DFT results

optB88-vdW predicts that the (010) surface of InMnF3 [Ama2] (13.5 Å film) (remark: not the ground state) has a net magnetic moment μ of 1.00 μB per atom.

r²SCAN gives Co2 Fe3 Pt4 [C2/m, #12] a net magnetic moment μ of 1.62 μB per atom.